Simulation summary

According to MACE-MPA-0 (machine-learned potential), In4AlP3As2 in R3m has a volume of 27 Å³ per atom.
According to LDA, westerveldite (FeAs) has a magnetic moment of 0.0 μB per atom.
At the MACE-MPA-0 (machine-learned potential) level, K5AgS3 in P-62m shows a lowest optical phonon at the zone centre (negative if imaginary) of 14.86 cm⁻¹.
According to GGA-PBE, In$_{4}$Se in P$\bar{4}$2$_{1}$c, tetragonal has a density of states within about 0.2 eV of the Fermi level of 0.478 states/eV per atom.
At the GGA-PBEsol level, Rb2CaZnF6 in P4/mmm shows an elastic constant C33 of 124.1 GPa and an elastic constant C44 of 25.00 GPa.
According to GGA-PBE, AlYIn$_{2}$N$_{4}$ in P3m1, trigonal (+0.75% biaxial strain in the (0001) plane) has an energy relative to the unstrained cell of 0.999 meV/atom and a mean in-plane stress, positive in tension of 1.546 GPa.
According to GGA-PBE, NbW2Ta in P2/m (-2.4% biaxial strain in the (001) plane) has a calculated band gap of 0.0 eV.
According to PET-OMAD-S (machine-learned potential), ferroelectric NbLiO$_{3}$ in R3c, rhombohedral (+1.6% biaxial strain in the (10-10) plane) has an energy relative to the unstrained cell of 3.897 meV/atom and a mean in-plane stress, positive in tension of 3.597 GPa.